DFT results

With r2SCAN shifted to the HSE06 gap, we obtain for RbLa3F10 (Fm-3m) a direct-transition absorption onset at α = 10 × 10⁴ cm⁻¹ of 9.07 eV, an α_direct at λ = 589 nm of 0.00 per μm and a maximum theoretical PV efficiency for a 0.5-micrometer-thick absorber (direct absorption only) of 0.0 %.

With r2SCAN+U, we obtain for Sr2CoNpO6 (P21/c) a magnitude of the Co spin magnetic moment with spin-orbit coupling of 2.57 Bohr magnetons, a magnitude of the Np spin magnetic moment with spin-orbit coupling of 1.06 Bohr magnetons and a net spin moment with SOC of 3.95 μB per formula unit.

With DFT (r2SCAN), we obtain for CaPtGeSi2 (I4mm) a formation energy of -0.6 eV/atom.

Calculations on C11H16N2O2SiW (P-1) with r2SCAN+rVV10 yield an effective electron mass at 20° to the [110] direction of 35 m₀.

Calculations on MgHf4Rh5 (P4/mmm) with DFT (r2SCAN) yield a hafnium 5d density of states at the Fermi energy per eV per hafnium atom of 0.59 and a rhodium 4d density of states at the Fermi energy per eV per rhodium atom of 0.50.

With DFT (r2SCAN), we obtain for SrCa2Zn (P4mm) a single-crystal elastic constant C11 of 42.6 GPa, a single-crystal elastic constant C12 of 7.9 GPa, a single-crystal elastic constant C13 of 13.9 GPa, a single-crystal elastic constant C33 of 33.5 GPa, a single-crystal elastic constant C44 of 14.8 GPa and a single-crystal elastic constant C66 of 12.9 GPa.

Calculations on PbMo3(BO3)4 (C2) with r2SCAN+U shifted to the HSE06 gap yield a calculated excess of the optical onset over the energy gap of 0.03 eV, a direct-transition absorption onset at α = 10 × 10⁴ cm⁻¹ of 4.41 eV, an α_direct at λ = 589 nm of 0.23 per μm and a maximum theoretical PV efficiency for a 0.5-micrometer-thick absorber (direct absorption only) of 22.2 %.

Calculations on Sc4PdAu2Ga (R-3m) with DFT (r2SCAN) yield an average volume per atom of 19 A^3/atom.

Calculations on C6H22Cl7N4Rh (C2/c) with r2SCAN+rVV10 shifted to the HSE06 gap yield a n∞ of 1.74, an electronic contribution to the dielectric constant of 3.04, a refractive index at 589 nm of 1.78, a Δn(λ → ∞) of 0.015, a refractive-index anisotropy at 589 nm of 0.017 and an Abbe number of 30.

With r2SCAN+rVV10, we obtain for Y4SnTe2Se (P2/m) a reflectance dip wavelength of 390 nm and a R at the reflectance dip of 28 %.

Calculations on SrTiGeO5 (P21/c) with DFT (r2SCAN) yield a Pugh's ratio B/G of 2.41, a speed of sound (longitudinal) of 6.18 km/s, a transverse elastic wave velocity vt of 3.19 km/s, a Debye sound velocity vD of 3.58 km/s, a Debye characteristic temperature of 455 K and an amorphous limit of the lattice thermal conductivity of 1.3 W/m·K.

Calculations on LaRuSn (Pnma) with DFT (r2SCAN) yield an average Bader volume per La atom of 22.7 Å^3, an average Bader volume per Ru atom of 23.1 Å^3 and an average Bader volume per Sn atom of 24.2 Å^3.

With DFT (r2SCAN), we obtain for AcTcO4Br (C2/m) an effective electron mass in the a direction of 4.0 m₀, an electron effective mass along b of 7.9 m₀ and a me* (⊥ ab) of 43 m₀.

With DFT (r2SCAN), we obtain for Ir4AlB3 (Pmmm) an imaginary dielectric function ε2 (interband only) at 3 eV of 15 and an imaginary dielectric function ε2 (interband only) at 5 eV of 11.

Calculations on Sr5Sn2As6 (Pbam) with hybrid DFT (HSE06) yield a calculated min. direct gap of 0.72 eV, a calculated SOC-corrected band gap of 0.66 eV and a calculated direct band gap with SOC of 0.66 eV.

Calculations on RbCdRhBr6 (P312) with r2SCAN+rVV10 yield a shortest Rh–Br distance of 2.49 Å, a shortest Cd–Br distance of 2.76 Å and a shortest Rb–Br distance of 3.37 Å.

Calculations on HfRuSi2 (Immm) with DFT (r2SCAN) yield a bare Drude plasma energy of 2.37 eV, a smallest eigenvalue of the unscreened plasma frequency tensor of 1.79 eV, a lowest plasmon frequency of 20.44 eV, a solar absorptance at zero transmittance of 48 %, a light transmittance τv of a 10 nm layer of 30 % and a spectral width of the indefinite-permittivity range of 0.00 eV.

With hybrid DFT (HSE06), we obtain for Rb2Ca2BiP (P4mm) a calculated min. direct gap of 1.71 eV, a calculated SOC-corrected band gap of 1.23 eV and a calculated direct band gap with SOC of 1.24 eV.

Calculations on Ag5Au6Al (Cmmm) with DFT (r2SCAN) yield a plasma frequency ωp of 7.48 eV, a vF,rms of 11.7 ×10⁵ m/s, an electrical resistivity times electron MFP of 10.6 ×10⁻¹⁶ Ω m², a smallest intraband plasma frequency of 7.28 eV, a highest plasma frequency ωp in any direction of 7.74 eV and a ρλ product along the best axis of 9.86 ×10⁻¹⁶ Ω m².

With r2SCAN shifted to the HSE06 gap + SOC, we obtain for BaUON2 (P4/mmm) a n∞ of 2.87, an electronic contribution to the dielectric constant of 8.25, a refractive index at 589 nm of 3.08, a Δn(λ → ∞) of 0.681, a refractive-index anisotropy at 589 nm of 0.703 and a direct-transition absorption onset at α = 1 × 10⁴ cm⁻¹ of 1.23 eV.

With DFT (r2SCAN), we obtain for Sc6Sn2P (P-62m) a formation energy of -0.8 eV/atom.

With r2SCAN+rVV10, we obtain for C19H12Cl2N2O4 (P-1) a number of electrons in occupied 2p states per N atom of 2.6, a N 2p-band center vs. VBM (occupied states) of -5.77 eV, a number of electrons in occupied 3p states per Cl atom of 5.1 and a Cl 3p-band center vs. VBM (occupied states) of -3.35 eV.

With DFT (r2SCAN), we obtain for Ni3Te2 (R32) an imaginary dielectric function ε2 (interband only) at 3 eV of 6.4 and an imaginary dielectric function ε2 (interband only) at 5 eV of 7.4.

With DFT (r2SCAN), we obtain for La4Pd2O (I4/mmm) a reflectance (λ = 450 nm) of 36 %, a reflectance (λ = 550 nm) of 49 %, a reflectance (λ = 633 nm) of 49 % and a reflectance (λ = 650 nm) of 50 %.